Computed values

As3RhZn3 (space group #11) / r2SCAN+rVV10 / heat of formation -0.3 eV atom⁻¹